Ga4AlP3As2 (11-20) surface (R3m), film thickness 5.9 Å
functional: optB88-vdW
electron affinity: 5.1 eV

Ba4CaTe5, (11-20) film, slab thickness ca. 10 Å, Miller indices {110} in the underlying cubic lattice, Pb substitution at the outermost Ba positions
functional: HSE06 hybrid DFT
electron affinity: 4.1 eV

SnTiO3, V_Sn^{×} defect in a sheet, 30 atoms/cell
functional: HISS
remark: doubtful
electron affinity: 3.0 eV

HfZrSnSe6 (R3), sheet, 2-layer
functional: r2SCAN+D3(BJ)
electron affinity: 5.7 eV